Simulation summary

* amorphous InGaZnO4 slab bearing 6.9 OH per square nanometer of surface, band of the rock of CH3 bonded to C (mixed with the O-C stretch of CH2 bonded to C and O; C-C stretch of CH3 bonded to C; the 2nd highest in wavenumber of 3 such; 3 modes per cell) at the reacting site after the step O-H* + Si(OEt)4 → O-Si(OEt)3* + EtOH, computational cell 1.2 nm² in area: DFT-PBEsol (remark: not checked against measurements; one small patch, and a learned potential made the glass; the product may have lower forms) IR intensity per cell with the field normal to the surface 12 km/mol
* Q³ α-cristobalite SiO2(101) surface (4.9 SiOH nm⁻²), band of the O-H stretch of OH bonded to Si (one mode per cell) at the reacting site before the step O-SiMe3* + SiH2Cl2 → O-SiH2Cl* + SiMe3Cl (earlier: SiMe3(NMe2) binds at O-H and loses NMe2 as HNMe2), computational cell 1.6 nm² in area: rev-vdW-DF2 (remark: not checked against measurements) IR intensity per cell with the field normal to the surface 27 km/mol